Calculated properties

1. Ga3InRh4La2 (space group P-4m2): r2SCAN meta-GGA reflectance at a wavelength of 450 nm 53 %, reflectance at a wavelength of 550 nm 56 %, reflectance at a wavelength of 633 nm 54 %, reflectance at a wavelength of 650 nm 53 %
2. TcNiI6 (space group P-31m): r2SCAN+U+rVV10 max. atomic-sphere spin moment m_s 2.26 μ_B
3. Rh3Hf2 (space group C2/m): r2SCAN meta-GGA ⟨ε_2^inter⟩ (800–2500 nm) 39
4. GdAg2Zn3 (space group P6/mmm): r2SCAN meta-GGA product of resistivity and electron mean free path along the least favourable axis 16.7 ×10⁻¹⁶ Ω m²
5. BiGaBa (space group P3m1): r2SCAN+rVV10 shifted to the HSE06 gap static refractive index n(0) 4.87, high-frequency dielectric constant ε_∞ 23.7, index of refraction at 589 nm 4.09, optical anisotropy Δn in the long-wavelength limit 1.289, optical birefringence at 589 nm 0.064, direct-transition absorption onset at α = 1 × 10⁴ cm⁻¹ 0.73 eV
6. ZnAgPd3 (space group C2/m): r2SCAN meta-GGA (remark: metallic, and in good metals electrons carry most of the heat) B/G 3.58, compressional wave velocity 4.37 km s⁻¹, shear sound velocity 1.97 km s⁻¹, v_m 2.22 km s⁻¹, characteristic Debye temperature Θ 268 K, κ_ph,min 0.76 W/(m K)
7. Y3Pt5 (space group Cmcm): r2SCAN meta-GGA theoretical electronic band gap 0.00 eV
8. MgSiO3 (space group Pbcn): r2SCAN shifted to the HSE06 gap direct-transition absorption onset at α = 1 × 10⁴ cm⁻¹ 7.16 eV, theoretical absorption threshold measured from the band-gap energy 0.53 eV, direct-transition absorption onset at α = 10 × 10⁴ cm⁻¹ 8.20 eV, direct optical absorption coefficient α at λ = 589 nm 0.00 per μm, ideal solar cell efficiency for a 0.5 μm thick absorber with direct absorption only 0.0 %
9. MnCa3Sr4O8 (space group R-3m): r2SCAN+U spacing between the uppermost valence band and the next one of like spin 0.00 eV
10. Pt4Pd5Rh (space group C2/m): r2SCAN + spin-orbit coupling MAE/V 5.02 MJ/m³, magnetocrystalline anisotropy (MCA) 4.7 meV per magnetic atom, anisotropy field 35 T, hardness parameter κ 7.01, upper limit of the energy product 26 kJ/m³, spin part of the magnetisation 0.36 T
11. TaTe2 (space group C2/m): r2SCAN+rVV10 interband ε_2 at 0.5 eV 7.3, interband ε_2 at 0.75 eV 11, interband ε_2 at 1 eV 14, interband ε_2 at 1.25 eV 14, interband ε_2 at 1.5 eV 15, interband ε_2 at 2 eV 9.9
12. Re6CsS8Br3 (space group P21/c): r2SCAN meta-GGA main component V_zz of the EFG tensor at Cs -4.72 ×10²¹ V/m², EFG asymmetry (Cs) 0.34, magnitude of C_Q(Cs) 0.391 MHz, maximum cesium nuclear quadrupole resonance (NQR) frequency 0.083 MHz
13. Ga2V3Ta (space group C2/m): r2SCAN meta-GGA magnetization M 0.00 μB/atom
14. C18H28N2O2 (space group P-1): r2SCAN+rVV10 ΔE_f -0.18 eV atom⁻¹
15. Ca5Sb2As2 (space group Cmce): r2SCAN+rVV10 magnitude of C_Q(As) 11.7 MHz, maximum arsenic nuclear quadrupole resonance (NQR) frequency 5.92 MHz
16. MnCaO2 (space group R-3m): r2SCAN+U average Bader volume of Ca 11.0 Å^3, average Bader volume of Mn 10.3 Å^3, average Bader volume of O 13.9 Å^3
17. C6H8ClNO3 (space group P21/c): r2SCAN+rVV10 DOS effective mass m_d* of the conduction band 13 mₑ, effective conduction band density of states (300 K) 1.2e+21 per cm³, energy difference between the first and second conduction bands 0.00 eV, hole effective mass m_h* 27 mₑ, valence band DOS mass 18 mₑ, N_v at 300 K 1.8e+21 per cm³
18. CrZnMg2N4 (space group I-42m): r2SCAN meta-GGA rigidity modulus 67.0 GPa, modulus of elasticity 174 GPa, Poisson's ratio (μ) 0.30, crystal density 3.93 g/cm3, bulk modulus B 146 GPa, A^U 0.39
19. Sc2MnCoO6 (space group P21/c): r2SCAN+U C44 100 GPa, C55 67.4 GPa, C66 102 GPa, C15 -7.7 GPa, C25 -7.3 GPa, C35 6.1 GPa
20. KGdFeO3 (space group Cmcm): HSE06 hybrid DFT theoretical smallest valence-to-conduction band separation at the same k-point 2.41 eV
21. Ti4MgSe8 (space group C2/m): r2SCAN meta-GGA bulk elastic modulus 45 GPa
22. PbNa2GeCl6 (space group R3): r2SCAN+rVV10 shifted to the HSE06 gap direct-transition absorption onset at α = 1 × 10⁴ cm⁻¹ 4.24 eV, theoretical absorption threshold measured from the band-gap energy 0.05 eV, direct-transition absorption onset at α = 10 × 10⁴ cm⁻¹ 4.46 eV, direct optical absorption coefficient α at λ = 589 nm 0.00 per μm, ideal solar cell efficiency for a 0.5 μm thick absorber with direct absorption only 0.0 %
23. NbBiO4 (space group C2/c): r2SCAN meta-GGA B/G 2.74, compressional wave velocity 5.17 km s⁻¹, shear sound velocity 2.56 km s⁻¹, v_m 2.88 km s⁻¹, characteristic Debye temperature Θ 362 K, κ_ph,min 1.0 W/(m K)
24. Sr3VBr8 (space group C222): HSE06 hybrid DFT theoretical electronic band gap 4.22 eV